An ordered monolayer of the carboxylic acid C7HF5O2 (R-COOH → RCOO* + H*, R = pentafluorophenyl, H* on a surface anion) on bare rutile SnO2(110) (1.86 molecules per nm², 2 per cell) was studied in optB88-vdW on rev-vdW-DF2 geometries (remark: this kind of calculation missed its lab check; sensitive to the slab's thickness; such changes were mostly too negative), where its work function change upon coating (vacuum level shift, no band bending) equals -1.05 eV.
An ordered monolayer of the alcohol C4H10O (R-OH → RO* + H*, R = butyl, H* on a surface anion) on (-111) face of bare monoclinic ZrO2 (2.25 molecules per nm², 1 per cell) was studied in optB88-vdW on rev-vdW-DF2 geometries (remark: this kind of calculation missed its lab check; such changes were mostly too negative), where its work function change upon coating (vacuum level shift, no band bending) equals -0.80 eV.
An ordered monolayer of the sulfonic acid C6H6O3S (R-SO3H → RSO3* + ½ H2, R = phenyl) on bare Rh(111) surface (4.02 molecules per nm², 2 per cell) was studied in rev-vdW-DF2 (remark: this kind of calculation missed its lab check; such changes were mostly too negative), where its ΔΦ equals -2.66 eV.
Within r²SCAN+rVV10 on rev-vdW-DF2 geometries, an ordered monolayer of the carboxylic acid C11H5F17O2 (R-COOH → RCOO* + H*, R = 1H,1H,2H,2H-perfluorodecyl, H* on a surface anion) on clean rutile TiO2 (110) surface (3.49 molecules per nm², 2 per cell) (remark: this kind of calculation missed its lab check; sensitive to the slab's thickness; such changes were mostly too negative; protons moved, so the layer isn't quite the equation's product) is found to have a work function change upon coating (vacuum level shift, no band bending) of 0.17 eV.
An ordered monolayer of the phosphonic acid C6H2F5O3P (R-PO(OH)2 → RPO3H* + ½ H2, R = pentafluorophenyl) on bare Au(111) surface (3.92 molecules per nm², 2 per cell) was studied in rev-vdW-DF2 (remark: this kind of calculation missed its lab check; such changes were mostly too negative; without the herringbone reconstruction), where its ΔΦ equals 0.57 eV.
Within optB88-vdW on rev-vdW-DF2 geometries, an ordered monolayer of the phosphonic acid C18H39O3P (R-PO(OH)2 → RPO3H* + ½ H2, R = octadecyl) on bare Al(111) surface (4.84 molecules per nm², 1 per cell) (remark: this kind of calculation missed its lab check; such changes were mostly too negative; noisy by about 0.05 eV; a thicker slab binds a little more weakly) is found to have a ΔΦ of -2.05 eV.
An ordered monolayer of the phosphonic acid C12H24F3O3P (R-PO(OH)2 → RPO3H* + H*, R = 12,12,12-trifluorododecyl, H* on a surface anion) on bare GaN(10-10) (3.04 molecules per nm², 1 per cell) was studied in rev-vdW-DF2 (remark: this kind of calculation missed its lab check; such changes were mostly too negative; protons moved, so the layer isn't quite the equation's product), where its work function change upon coating (vacuum level shift, no band bending) equals 1.11 eV.
An ordered monolayer of the sulfonic acid C4H10O3S (R-SO3H → RSO3* + ½ H2, R = butyl) on bare Ir(111) surface (3.93 molecules per nm², 1 per cell) was studied in BEEF-vdW on rev-vdW-DF2 geometries (remark: this kind of calculation missed its lab check; such changes were mostly too negative), where its ΔΦ equals -0.35 eV.
Within rev-vdW-DF2, an ordered monolayer of the carboxylic acid C7HF5O2 (R-COOH → RCOO* + ½ H2, R = pentafluorophenyl) on uncoated TiN(100) substrate (2.8 molecules per nm², 1 per cell) (remark: this kind of calculation missed its lab check; such changes were mostly too negative) is found to have a ΔΦ of 1.14 eV.
An ordered monolayer of the carboxylic acid C5H10O2 (R-COOH → RCOO* + ½ H2, R = butyl) on bare Ta(110) (5.21 molecules per nm², 2 per cell) was studied in r²SCAN+rVV10 on rev-vdW-DF2 geometries (remark: this kind of calculation missed its lab check; such changes were mostly too negative; a carboxylate has bent over, and binds through its carbon too), where its ΔΦ equals -1.46 eV.
Within optB88-vdW on rev-vdW-DF2 geometries, an ordered monolayer of the phosphonic acid C6H7O3P (R-PO(OH)2 → RPO3H* + ½ H2, R = phenyl) on bare Cu(110) surface (3.19 molecules per nm², 2 per cell) (remark: this kind of calculation missed its lab check; such changes were mostly too negative; noisy by about 0.05 eV; a thicker slab binds a little more weakly) is found to have a ΔΦ of -1.16 eV.
Within r²SCAN+rVV10 on rev-vdW-DF2 geometries, an ordered monolayer of the sulfonic acid C4H10O3S (R-SO3H → RSO3* + H*, R = butyl, H* on a surface anion) on clean h-La2O3(0001) surface (2.99 molecules per nm², 2 per cell) (remark: this kind of calculation missed its lab check; such changes were mostly too negative; includes a rearrangement of the surface) is found to have a work function change upon coating (vacuum level shift, no band bending) of -1.32 eV.
Within BEEF-vdW on rev-vdW-DF2 geometries, an ordered monolayer of the amine C8H19N (R-NH2 → RNH2*, R = octyl) on uncoated MgO(100) substrate (3.25 molecules per nm², 2 per cell) (remark: this kind of calculation missed its lab check; such changes were mostly too negative) is found to have a work function change upon coating (vacuum level shift, no band bending) of -1.32 eV.
Within r²SCAN+rVV10 on rev-vdW-DF2 geometries, an ordered monolayer of the phosphonic acid C6H7O3P (R-PO(OH)2 → RPO3* + H2, R = phenyl) on bare Ag(111) surface (4.63 molecules per nm², 2 per cell) (remark: this kind of calculation missed its lab check; such changes were mostly too negative) is found to have a ΔΦ of 0.45 eV.
An ordered monolayer of the alcohol C10H5F17O (R-OH → RO* + H*, R = 1H,1H,2H,2H-perfluorodecyl, H* on a surface anion) on clean α-Al2O3(1-102) surface (2.74 molecules per nm², 2 per cell) was studied in BEEF-vdW on rev-vdW-DF2 geometries (remark: this kind of calculation missed its lab check; such changes were mostly too negative), where its work function change upon coating (vacuum level shift, no band bending) equals 0.36 eV.
An ordered monolayer of the carboxylic acid C12H25NO2 (R-COOH → RCOO* + ½ H2, R = 11-aminoundecyl) on bare Pt(111) (3.75 molecules per nm², 1 per cell) was studied in BEEF-vdW on rev-vdW-DF2 geometries (remark: this kind of calculation missed its lab check; such changes were mostly too negative), where its ΔΦ equals -2.65 eV.